Calculated properties

According to optB88-vdW//rev-vdW-DF2, CH3CH2CHC adsorbed on Ir(100) (remark: the same calculation in rev-vdW-DF2 missed its lab check) has a formation energy relative to CH4(g) and H2(g) of 2.33 eV. At the HSE06 on r²SCAN geometries level, an In atom (bonded to 5 O; 3.83 Å from the defect) at interstitial H (charge -1; as H on metal; nearest metals Ga at 1.5 Å, In at 2.3 Å, Ga at 3.4 Å, Ga at 3.7 Å and Zn at 3.8 Å) in amorphous InGaZnO_x (In/Ga/Zn molar ratio 3/2/1) (remark: such values missed their lab check, which had only other elements; a learned potential made the glass; usually not the lowest form at this charge; includes a lasting rearrangement of the glass) shows a ¹¹⁵In quadrupolar coupling constant C_Q of -221 MHz. At the r²SCAN ΔSCF on r²SCAN+rVV10 geometries level, a surface Hf atom (bonded to 6 O, and to O of the adsorbate; 1.0 Å below the adsorbate-free surface's top heavy atom) beside the adsorbed product of the step O-Hf(C5H5)(NMe2)2* + H2O → O-Hf(C5H5)(NMe2)(OH)* + HNMe2 (earlier: HfCp(NMe2)3 binds at O-H and loses NMe2 as HNMe2) on hydroxylated monoclinic HfO2(001), with 7.6 bridging OH per nm² (coverage 0.95 per nm²) (remark: its lab check passed, but had no case like this; its calibration, in a metal, may not carry over; the product may have lower forms; less sure for a transition metal in a compound) shows a binding energy Eb of the hafnium 4f7/2 level with respect to the vacuum level of the surface without adsorbates (calibrated to one measured line) of 21.44 eV. At the PBEsol ΔSCF on r²SCAN+rVV10 geometries level, a Cl atom (bonded to W) of intact adsorbed WCl6 on clean NiAl(110) surface (θ = 1.08 nm⁻²) (remark: its lab check passed, but had no case like this; partly dissociated, with a bond stretched by over 18%; may be in another magnetic state; at best metastable, as a reacted form is lower; a charge-transfer final state, so the main line may lie higher) shows a Cl 2p3/2 core-level binding energy relative to EF (calibrated against one experimental peak) of 197.62 eV. At the HSE06 hybrid DFT level, the (Al(Ge) + Va(O)) complex in argutite (germanium oxide) (lowest-energy configuration for each charge state) (remark: not checked against measurements) shows a relaxation volume in charge state +1 with the Fermi level at the valence band maximum of 1.4 Å3, a ΔV_rel (q = +1, EF = EC) of 9.8 Å3, a sensitivity of the defect formation energy to biaxial tensile strain in the (001) plane, charge state +1, electron chemical potential at the VBM of -18 meV/% and a strain derivative of the defect formation energy under uniaxial tension along [100], charge state +1, Fermi level at the VBM of -5 meV/%. At the r²SCAN-D4 on a saddle from the learned potential OrbMol-v2 level, the exchange reaction MoBr4(g) + BCl3(g) → MoBr3Cl(g) + BBrCl2(g) (remark: not checked against measurements; DFT didn't confirm this saddle) shows a transition-state electronic energy relative to the separated reactants, triplet path, step 1 of 2 of 9.6 kJ/mol. According to PBE0-D3(BJ) on r²SCAN+rVV10 geometries, the reaction Si-O + HBr → Si-Br + H-O of one molecule with one Si-O bond in amorphous SiO2 (OH/Si = 1/6, modeled as Si36O75H6) (via the lowest-energy TS located among the bonds studied) (remark: barely checked against measurements; the glass is a bond-switching model; probably about 0.2 eV too low, to judge by coupled cluster on molecules; a higher saddle may lie on the way) has an Ea (from the molecule's lowest state next to the bond) of 1.11 eV. According to harmonic transition-state theory on rev-vdW-DF2, the splitting of surface-bound CH3CH2CH2CH2 into surface-bound CH3CH2CH2CH and one hydrogen adatom on the silicon/titanium-terminated (131) face of C54 TiSi2 (a-axis shortest, c-axis longest) (remark: this method missed its lab check on barriers) has a log₁₀ of the forward rate constant kf (s⁻¹) at 200 °C of 6.4, a log₁₀ of the forward rate constant kf (s⁻¹) at 300 °C of 7.6, a log₁₀ of the forward rate constant kf (s⁻¹) at 400 °C of 8.4 and a log10(k_rev/s⁻¹) at 300 °C, per site at unit coverages of 5.7.